DFT results

PBEsol run on LaCe2In2 (space group Imm2) finished: net magnetic moment = 0.26 μB per atom
LDA (VWN) run on Rb2ReCl6 (space group Fm-3m) (remark: not the ground state) finished: net magnetic moment = 0.33 μB per atom
r²SCAN run on trimanganese silicide (space group Pmmn) finished: net magnetic moment = 1.32 μB per atom
TASK run on TiVO4(010) (space group P2_1/m), film thickness 9.2 Å finished: net magnetic moment = 0.17 μB per atom
PBEsol run on SmCoGe, (100) thin film, ~11 Å thick, outermost Ge replaced by Pb (remark: doubtful) finished: net magnetic moment = 1.78 μB per atom
r²SCAN run on Mn3VCr3Ru (space group Pmmm) (remark: doubtful) finished: net magnetic moment = 0.52 μB per atom
optB86b-vdW run on FeRu2Sn3 (space group Imma) finished: net magnetic moment = 0.50 μB per atom
HISS run on HfZr2Co3(10-10) (space group P-3m1), film thickness 11.5 Å (remark: doubtful) finished: net magnetic moment = 0.44 μB per atom
r²SCAN run on Cu4CoSn2S7 (space group C2) (remark: not the ground state) finished: net magnetic moment = 0.21 μB per atom
r²SCAN run on nickel(110) (space group Fm-3m), film thickness 12.2 Å finished: net magnetic moment = 0.72 μB per atom
PBEsol run on V3PO7, (11-20) thin film, ca. 8 Å thick, in the ordered crystal's own setting, outermost V sites occupied by Mn finished: net magnetic moment = 0.73 μB per atom
HSE12s run on sodium copper trifluoride (space group Pnma) finished: net magnetic moment = 0.20 μB per atom
LDA+U run on Li2NiO2, (0001) thin film, ~10 Å thick, outermost Li replaced by Ag finished: net magnetic moment = 0.37 μB per atom
HSE06 run on BaYb2NiO5 (space group Immm) (remark: 4f moments left out) finished: net magnetic moment = 0.22 μB per atom
r²SCAN run on VCr2Mn (space group F-43m), (110) surface, 6.0 Å film (remark: doubtful: the run may have ended in a false, metastable or unconverged electronic or spin state) finished: net magnetic moment = 1.48 μB per atom
r2SCAN+rVV10 run on chromium selenide bromide (space group Pmmn) finished: net magnetic moment = 1.00 μB per atom